Calculated properties

* bare NiAl(110), Nb atom (bonded to 5 Cl, and to Ni of the surface) of intact adsorbed NbCl5, coverage 1.08 per nm²: RPBE ΔSCF on r²SCAN+rVV10 geometries (remark: its lab check passed, but had no case like this; its calibration, in a metal, may not carry over; about the mean of a spin-split line; less sure for a transition metal in a compound) core-level Nb 3d5/2 binding energy (from the Fermi level, calibrated to one measured line) 204.04 eV